Simulation summary

Calculations on ReSeTe (space group P-6m2) with rev-vdW-DF2 yield a mean density of states in a window of roughly ±0.2 eV centred on EF of 0.973 states/eV per atom.
Calculations on CrCuSeTe (space group P3m1) (+1.6% uniaxial strain along [0001]) with MACE-MPA-0 (machine-learned potential) yield a strain energy Es of 0.663 meV/atom and a longitudinal stress in uniaxial tension (+) or compression (−) of 0.653 GPa.
Calculations on Pb6S3Se2Te (space group P4/mmm) with BLYP yield a cell volume per atom of 32 Å^3/atom.
Calculations on an atomically thin sheet of KGaSSe with MS2 (remark: doubtful) yield a work function Φ of 5.9 eV.